Simulation summary

amorphous InGaZnO4, O atom (neighbours Ga at 1.89 Å (which has 4 O), Ga at 2.04 Å (5 O), Zn at 2.08 Å (4 O), Zn at 2.16 Å (4 O); 3.71 Å from the defect) at an O vacancy (charge +2; the missing O was bonded to 1 Ga and 2 Zn; nearest metals Zn at 2.3 Å, Zn at 3.0 Å, Ga at 3.4 Å, Zn at 3.5 Å and Ga at 3.6 Å), 1 eV broadening, energy scale calibrated to ZnO's measured peak; r²SCAN with half a core hole (remark: such values missed their lab check; a learned potential made the glass; includes a lasting rearrangement of the glass); O K-edge absorption onset at a cross section of 0.25 Mb 532.33 eV; O K-edge XAS centroid (528–548 eV) 538.78 eV; O K-edge NEXAFS peak position (1st of 2) 535.3 eV; O K-edge XAS peak position (peak 2 of 2) 541.2 eV